DFT results

zinc-blende Si0.5Ge0.5 (110), hydrogen-terminated film, 17.7 Å thick / MS2 / electron affinity: 3.53 eV
Al1 B1 N1 P1 in P3m1, gallium at the aluminum position (Ga_Al), 1 of 9 replaced / PBE0@PBE / calculated widest gap near the Fermi level: 1.791 eV / calculated gap between filled and empty levels: 1.791 eV
rock-salt indium mononitride (110) in Fm-3m, film thickness 8.3 Å / DFT-LDA / calculated band gap: 0.00 eV [lab value: bulk InN (phase not stated): band gap = 0.7 eV (typical value)]
wurtzite zinc monoselenide (10-10), film thickness 3.5 Å / HSE06+D3(BJ) / electron affinity: 3.11 eV [lab value: ZnSe (F-43m): electron affinity = 4.1 eV]
ordered Sc0.6Al0.4N in C2/m, carbon at the nitrogen position (C_N) (next to 4 Al and 2 Sc), 1 of 15 replaced / GGA-PBEsol / substitution energy: 4.16 eV
Ga1 Sb1 Zr2 (010) in Amm2, film thickness 3.9 Å / GGA-PBEsol / density of states within about 0.2 eV of the Fermi level: 1.300 states/eV per atom
Pt3 S3 Se2 Te1, nanosheet / LDA+SOC (remark: doubtful) / electron affinity: 4.24 eV
Al1 B3 Cr1 (010) in Cm, film thickness 8.8 Å / DFT-LDA (remark: doubtful: it includes the strain energy of another functional's geometry) / surface energy: 2.87 J/m²
Al2 Ge2 Y1 in P-3m1, bismuth at the germanium position (Bi_Ge), 1 of 12 replaced / GGA-PBEsol (remark: doubtful: it includes the strain energy of another functional's geometry) / substitution energy: 1.39 eV
cubic potassium zinc trifluoride, neutral fluorine self-interstitial (F_i), 35 atoms/cell / r2SCAN+D3(BJ) / net spin moment of the cell: 1 μB / largest spin moment on one atom: 0.079 μB
ordered Mg0.5Cd0.5I1.5Cl0.5, nanosheet / PET-MAD-S 1.6 (machine-learned potential) / energy of formation: -1.27 eV per atom
Bi1 Li2 Nb1 O6 in R-3 / HSE06@PBE / calculated smallest direct gap: 3.479 eV